Calculated properties

## bare W(110) surface, reaction Mo(cht)(CO)3 → C10H7MoO3* + H* (by C-H scission; Mo(cht)(CO)3 = tricarbonyl(cycloheptatriene)molybdenum) at a full inhibitor layer of bis(dimethylamino)dimethylsilane (bound by SiMe2(NMe2)2 → SiC4H12N* + C2H6N*; 1.3 per nm²), less one molecule per cell,, 1.48 nm² supercell, gas pressure 10 Pa
transition-state theory on rev-vdW-DF2//r2SCAN+rVV10 results
remark: not checked against measurements; assumes that the H is carried off; with estimated vibrations
log₁₀ of the net reaction rate per surface site (s⁻¹) at 150 °C, side reactions ignored: 4.2
log₁₀ of the net reaction rate per surface site (s⁻¹) at 250 °C, side reactions ignored: 4.1
log₁₀ of the net reaction rate per surface site (s⁻¹) at 350 °C, side reactions ignored: 4.1

## a-Al2O3 (7.2 OH/nm²), reaction O-H* + MoO2Br2 → O-MoO2Br* + HBr at a full inhibitor layer of acetylacetone (enol) (bound by Hacac + OH* → C5H7O2* + H2O; 3.6 per nm²), less one molecule per cell,, 1.11 nm² supercell, gas pressure 10 Pa
transition-state theory on HSE06-D3(BJ)//r2SCAN+rVV10 results
remark: not checked against measurements; an unconfirmed saddle; one patch of a glass that a learned potential made; the slab has a lower form; with estimated vibrations
log₁₀ of the net reaction rate per surface site (s⁻¹) at 250 °C, side reactions ignored: 4.1
log₁₀ of the net reaction rate per surface site (s⁻¹) at 400 °C, side reactions ignored: 4.0
log₁₀ of the net reaction rate per surface site (s⁻¹) at 550 °C, side reactions ignored: 3.5

## a-SiO2 (4.1 OH/nm²), reaction O-[C4H12NSi]* + HfCp2Me2 → O-Hf(C5H5)2Me* + [C4H12NSi]Me (HfCp2Me2 = bis(cyclopentadienyl)dimethylhafnium) at a full inhibitor layer of bis(dimethylamino)dimethylsilane (bound by SiMe2(NMe2)2 + H* → SiC4H12N* + C2H7N; 2.1 per nm²), 1.45 nm² supercell, gas pressure 10 Pa
transition-state theory on optB88-vdW//r2SCAN+rVV10 results
remark: not checked against measurements; a higher saddle may lie on the way; from a constrained structure, not a true saddle; one patch of a glass that a learned potential made; the slab has a lower form; with estimated vibrations
log₁₀ of the net reaction rate per surface site (s⁻¹) at 150 °C, side reactions ignored: -24.8
log₁₀ of the net reaction rate per surface site (s⁻¹) at 250 °C, side reactions ignored: -20.5
log₁₀ of the net reaction rate per surface site (s⁻¹) at 350 °C, side reactions ignored: -17.6

## hydroxylated (-111) surface of monoclinic ZrO2, with 4.5 bridging OH groups per nm², reaction O-H* + Ru(tmm)(CO)3 → O-Ru(CO)3(tmm·H)* (Ru(tmm)(CO)3 = tricarbonyl(trimethylenemethane)ruthenium) at a full inhibitor layer of 3-hexyne (bound by hexyne + H* → C6H11*; 3.0 per nm²), 1.33 nm² supercell, gas pressure 10 Pa
transition-state theory on HSE06-D3(BJ)//r2SCAN+rVV10 results
remark: not checked against measurements; a higher saddle may lie on the way; the product can fall back, so it assumes a further step that takes 1 s; with estimated vibrations
log₁₀ of the net reaction rate per surface site (s⁻¹) at 150 °C, side reactions ignored: -44.0
log₁₀ of the net reaction rate per surface site (s⁻¹) at 250 °C, side reactions ignored: -38.1
log₁₀ of the net reaction rate per surface site (s⁻¹) at 350 °C, side reactions ignored: -34.2

## bare Ru(0001) surface, reaction HfCp(NMe2)3 → Hf(C5H5)(NMe2)2* + NMe2* (HfCp(NMe2)3 = (cyclopentadienyl)tris(dimethylamido)hafnium) at a full inhibitor layer of 2,2,6,6-tetramethyl-3,5-heptanedione (enol) (bound by Hthd → C11H19O2* + ½ H2; 1.9 per nm²), 1.57 nm² supercell, gas pressure 10 Pa
transition-state theory on optB88-vdW//r2SCAN+rVV10 results
remark: not checked against measurements; from a constrained structure, not a true saddle; the final products' energy is unknown; the inhibitors move aside, over an unknown barrier; with estimated vibrations
log₁₀ of the net reaction rate per surface site (s⁻¹) at 150 °C, side reactions ignored: -46.6
log₁₀ of the net reaction rate per surface site (s⁻¹) at 250 °C, side reactions ignored: -39.0
log₁₀ of the net reaction rate per surface site (s⁻¹) at 350 °C, side reactions ignored: -33.8

## bare Mo(110), reaction MoO2Cl2 → MoO2Cl2* (between the inhibitors) at a full inhibitor layer of butylamine (bound by BuNH2 → C4H10N* + ½ H2; 5.9 per nm²), less one molecule per cell,, 1.54 nm² cell, gas at 10 Pa
transition-state theory on rev-vdW-DF2//r2SCAN+rVV10 results
remark: not checked against measurements; from a constrained structure, not a true saddle; the adsorbed precursor is ionized, so this holds only at about one per cell; the inhibitors move aside, over an unknown barrier; the top may be a constrained point on the way into the layer; with estimated vibrations
log₁₀ of the net reaction rate per surface site (s⁻¹) at 250 °C, side reactions ignored: -7.1
log₁₀ of the net reaction rate per surface site (s⁻¹) at 400 °C, side reactions ignored: -5.6
log₁₀ of the net reaction rate per surface site (s⁻¹) at 550 °C, side reactions ignored: -4.6

## Cu2O(100) with a bridging OH density of 5.6 nm⁻², as a model of the native oxide on Cu, reaction Ru(tmm)(CO)3 → Ru(tmm)(CO)2* + CO (Ru(tmm)(CO)3 = tricarbonyl(trimethylenemethane)ruthenium) at a full inhibitor layer of 3-hexyne (bound by hexyne + H* → C6H11*; 2.8 per nm²), 1.43 nm² supercell, gas pressure 10 Pa
transition-state theory on optB88-vdW//r2SCAN+rVV10 results
remark: not checked against measurements; a higher saddle may lie on the way; an unconfirmed saddle; the separated products may be too high; with estimated vibrations
log₁₀ of the net reaction rate per surface site (s⁻¹) at 150 °C, side reactions ignored: -25.9
log₁₀ of the net reaction rate per surface site (s⁻¹) at 250 °C, side reactions ignored: -21.0
log₁₀ of the net reaction rate per surface site (s⁻¹) at 350 °C, side reactions ignored: -17.8

## amorphous Si3N4 with 4.3 NH2 and 4.3 NH per nm², reaction MeSO3H → CH3SO3* + H* (MeSO3H = methanesulfonic acid), 1.16 nm² cell, gas at 10 Pa
transition-state theory on ωB97M-V//r2SCAN+rVV10 results
remark: r2SCAN+rVV10 missed its lab check on sticking probabilities; its edge-sharing tetrahedra may be unusually reactive; no saddle was found; one patch of a glass that a learned potential made; the product can fall back, so it assumes a further step that takes 1 s; the slab has a lower form
log₁₀ of the net reaction rate per surface site (s⁻¹) at 150 °C, side reactions ignored: 4.4
log₁₀ of the net reaction rate per surface site (s⁻¹) at 250 °C, side reactions ignored: 3.1
log₁₀ of the net reaction rate per surface site (s⁻¹) at 350 °C, side reactions ignored: 0.4
log₁₀ of the net reaction rate per surface site (s⁻¹) at 450 °C, side reactions ignored: -1.5

## bare Co(0001) surface, reaction CoCp2 → C10H9Co* + H* (by C-H scission; CoCp2 = bis(cyclopentadienyl)cobalt) at a full inhibitor layer of acetylacetone (enol) (bound by Hacac → C5H7O2* + ½ H2; 2.7 per nm²), 1.47 nm² supercell, gas pressure 10 Pa
transition-state theory on optB88-vdW//r2SCAN+rVV10 results
remark: not checked against measurements; its electronic state is in doubt; the inhibitors move aside, over an unknown barrier; with estimated vibrations
log₁₀ of the net reaction rate per surface site (s⁻¹) at 150 °C, side reactions ignored: -21.6
log₁₀ of the net reaction rate per surface site (s⁻¹) at 250 °C, side reactions ignored: -17.7
log₁₀ of the net reaction rate per surface site (s⁻¹) at 350 °C, side reactions ignored: -15.1

## amorphous TiO2 with 4.1 OH per nm², reaction O-H* + MoCl5 → O-MoCl4* + HCl at a full inhibitor layer of butylphosphonic acid (bound by BuPO3H2 + OH* → PC4H10O3* + H2O; 3.4 per nm²), less one molecule per cell,, 1.46 nm² cell, gas at 10 Pa
transition-state theory on r2SCAN+rVV10 results
remark: not checked against measurements; from a constrained structure, not a true saddle; one patch of a glass that a learned potential made; the reference layer relaxed to a lower form; with estimated vibrations
log₁₀ of the net reaction rate per surface site (s⁻¹) at 250 °C, side reactions ignored: -8.2
log₁₀ of the net reaction rate per surface site (s⁻¹) at 400 °C, side reactions ignored: -6.5
log₁₀ of the net reaction rate per surface site (s⁻¹) at 550 °C, side reactions ignored: -5.5

## TiN(100) (clean surface), reaction MoOF4 → MoOF3* + F* at a full inhibitor layer of acetic acid (bound by AcOH → C2H3O2* + ½ H2; 5.6 per nm²), less one molecule per cell,, 1.78 nm² supercell, gas pressure 10 Pa
transition-state theory on rev-vdW-DF2//r2SCAN+rVV10 results
remark: not checked against measurements; the product can fall back, so it assumes a further step that takes 1 s; with estimated vibrations
log₁₀ of the net reaction rate per surface site (s⁻¹) at 250 °C, side reactions ignored: -6.1
log₁₀ of the net reaction rate per surface site (s⁻¹) at 400 °C, side reactions ignored: -4.7
log₁₀ of the net reaction rate per surface site (s⁻¹) at 550 °C, side reactions ignored: -3.8

## 4H-SiC(0001), with one OH on each top Si atom, reaction OH* + BuSH → SBu* + H2O (BuSH = butanethiol), 0.98 nm² cell, gas at 10 Pa
transition-state theory on optB88-vdW//r2SCAN+rVV10 results
remark: r2SCAN+rVV10 missed its lab check on sticking probabilities; a higher saddle may lie on the way; on the hexagonally stacked one of this polytype's two terraces
log₁₀ of the net reaction rate per surface site (s⁻¹) at 150 °C, side reactions ignored: -35.2
log₁₀ of the net reaction rate per surface site (s⁻¹) at 250 °C, side reactions ignored: -28.9
log₁₀ of the net reaction rate per surface site (s⁻¹) at 350 °C, side reactions ignored: -24.7
log₁₀ of the net reaction rate per surface site (s⁻¹) at 450 °C, side reactions ignored: -21.6